Calculated properties

HfZrO4 in I41/a by TM → energy of mixing from HfO2 and ZrO2 in the P42/nmc structure 0.948 meV/atom
HfZr3O8 in I-42m by WC → energy of mixing from HfO2 and ZrO2 in the P42/nmc structure 0.166 meV/atom